First-principles data

hydroxylated α-Al2O3(0001), with 15.3 bridging OH per nm², band of the Al-O stretch of OH bonded to two Al and Hf (mixed with the skeletal bend at Al bonded to six O; the higher in wavenumber of 2 such; one mode per cell) at the reacting site after the step O-H* + O-HfCl3* → (O)2HfCl2* + HCl (earlier: HfCl4 binds at O-H and loses Cl as HCl), 1.4 nm² cell by r2SCAN+rVV10 (remark: the product may have lower forms; less sure, as it couples to atoms that were held) => fraction of the band's vibrational character from the assigned motion 33 %
the reaction CH3CHCH2* → CH3CHCH* + H* on Si-terminated NiSi2(111) by r2SCAN+rVV10//rev-vdW-DF2 (remark: the same calculation in rev-vdW-DF2 missed its lab check) => reaction barrier measured from the adsorbed reactant 1.37 eV, energy of the activated complex relative to the reactant in the gas phase 0.14 eV
amorphous HfO2 with 6.7 OH/nm², reaction SiPh(OMe)3 → SiPh(OMe)2* + OMe* (SiPh(OMe)3 = trimethoxy(phenyl)silane), simulation cell cross-section 1.19 nm² by HSE06-D3(BJ)//r2SCAN+rVV10 (remark: not checked against measurements; one patch of a glass that a learned potential made; other bonds change too) => final-state energy with products adsorbed, relative to reactants at infinite separation -1.81 eV
cubic gallium monophosphide (space group F-43m), P-site Ge at the (111) ISF, q = -1, with respect to the same defect in the bulk on the polar fault's low-energy side by PBEsol on rescaled r2SCAN geometries (VASP) (remark: not checked against measurements; uncertain by about 0.005 eV from the potential step across the fault) => site energy at 0.4 Å from the fault center toward the anion face (hexagonal stacking) 0.002 eV, E_site at d = 2.8 Å from the fault center (cation-face side, hexagonal layer) -0.004 eV